{"formula": "cubic LaMg(100) on top of tetragonal ZnIn2Te4(100)", "xc": "r2SCAN+rVV10", "remark": "this method failed a lab check: work of separation", "W_sep [J m⁻²]": 2.08}
{"formula": "tetragonal Ni3P(110) on top of hexagonal TaSi2(0001)", "xc": "r2SCAN+rVV10", "W_sep [J m⁻²]": 3.72, "shortest distance across the interface [Å]": 2.17, "contact potential [eV]": 0.593}